Computed values

r2SCAN-D4//ωB97X-D3(BJ) gives the gas-phase dissociative electron attachment e⁻ + MgCl(OtBu) → MgCl + OtBu⁻ (remark: not checked against measurements) a thermodynamic energy threshold E_thr at 0 K of 2.16 eV.